Simulation summary

r2SCAN+rVV10 run on hexagonal BN(0001) covered by LaMg3(111) finished: shortest nearest-neighbor distance across the interface = 2.95 Å, interface dipole potential = 0.493 eV
r2SCAN+rVV10 run on MgO(100) covered by FePd(001) finished: shortest nearest-neighbor distance across the interface = 2.53 Å, interface dipole potential = 1.35 eV
r²SCAN run on ordered Nb5Sn1.5Ge1.5 (Fmm2, #42) finished: total magnetic moment per atom = 0.00 Bohr magnetons per atom
r2SCAN+rVV10 run on Ca3WO6(010) covered by NbC(100), coincidence cell 2 finished: shortest nearest-neighbor distance across the interface = 1.95 Å, interface dipole potential = 0.383 eV
r2SCAN+rVV10 with HSE06 band edges run on TaAs2(100)/InSe(0001) (P-6m2) contact (remark: this method failed a lab check: a barrier's change between two metals on one substrate) finished: Schottky barrier Φ_n = -0.170 eV, Schottky barrier Φ_p = 1.27 eV
r2SCAN+rVV10 run on R-3m BaNiF6(11-20) on R-3m LaSb5O12(10-11) finished: separation work = 0.654 J/m^2, shortest nearest-neighbor distance across the interface = 1.85 Å, interface dipole potential = 0.980 eV
r2SCAN+rVV10 run on P63/mmc Ti2InN(0001) on Pm-3m LaAlO3(110) finished: shortest nearest-neighbor distance across the interface = 2.08 Å, interface dipole potential = 1.95 eV
r2SCAN+rVV10 run on P6322 Ni3N(0001) on Pm-3m NiAl(110) finished: separation work = 4.07 J/m^2, shortest nearest-neighbor distance across the interface = 2.27 Å, Φ(Ni3N) − Φ(NiAl) = 0.331 eV
r²SCAN run on Sr3Lu4O9 (R32, #155) finished: calculated minimum direct band gap = 3.52 eV
r²SCAN run on LiTiAl6 (P4/mmm, #123) finished: formation energy from the elements = -0.28 eV per atom
r2SCAN+rVV10 run on Co(0001) on BaO(110) (rock salt structure) finished: interfacial distance = 1.53 Å
r²SCAN run on Ni3Ge/Ge(111) interface finished: interfacial energy per unit area (γ_int) = 0.782 J/m^2
r²SCAN run on ZrN/Si(001) interface finished: interfacial energy per unit area (γ_int) = 1.99 J/m^2
r2SCAN+rVV10 with HSE06 band edges run on Nb5Te4(110)/GdGaO3(001) contact (remark: this method failed a lab check: a barrier's change between two metals on one substrate; 4f levels left out) finished: Schottky barrier Φ_n = 2.56 eV, Schottky barrier Φ_p = 3.26 eV
r2SCAN+rVV10 run on P-3m1 Ag2F(01-11) on I41/amd Mo2N(101) finished: shortest nearest-neighbor distance across the interface = 1.98 Å, Φ(Ag2F) − Φ(Mo2N) = 1.09 eV
r2SCAN+rVV10 with HSE06 band edges run on 1L-Mo0.5W0.5Te2/1L-HfSe2 (remark: this method failed a lab check: barrier for holes) finished: valence-band edge of HfSe2 above that of Mo0.5W0.5Te2 = -0.876 eV
r2SCAN+rVV10 with HSE06 band edges run on Ta2Se3(10-1)/RuGe(110) contact (remark: this method failed a lab check: a barrier's change between two metals on one substrate) finished: Schottky barrier Φ_n = 0.370 eV, Schottky barrier Φ_p = 0.180 eV
r²SCAN run on Zr6N (P-31m, #162) finished: modulus of rigidity (G) = 57 GPa, elastic modulus (E) = 145 GPa
r2SCAN+rVV10 run on tetragonal BaTiO3(100) covered by LiF(100) finished: separation work = 1.38 J/m^2, shortest nearest-neighbor distance across the interface = 2.09 Å, interface dipole potential = -0.726 eV
r2SCAN+rVV10 run on LaYO3(110) covered by TiSe2(0001) finished: shortest nearest-neighbor distance across the interface = 3.18 Å, interface dipole potential = 1.05 eV
r2SCAN+rVV10 run on Si(111) covered by SiSe2(100), coincidence cell 3 finished: shortest nearest-neighbor distance across the interface = 2.34 Å
r2SCAN+rVV10 with HSE06 band edges run on LaBi(100)/GeAsSe(001) contact (remark: this method failed a lab check: a barrier's change between two metals on one substrate) finished: Schottky barrier Φ_n = 0.416 eV, Schottky barrier Φ_p = 1.86 eV
r2SCAN+rVV10 run on Cd(0001)/YOF(0001) stack (remark: this method failed a lab check: a work of adhesion's change between two substrates) finished: ideal work of separation (W_sep) = 0.370 J/m^2, effective work of adhesion min(W_sep, 2γ_metal) = 0.372 J/m^2, θ_c = 101 °
r2SCAN+rVV10 run on Cmcm SnSe(010) on I4/mmm XeF2(101) finished: separation work = 2.25 J/m^2, shortest nearest-neighbor distance across the interface = 1.99 Å, interface dipole potential = -2.73 eV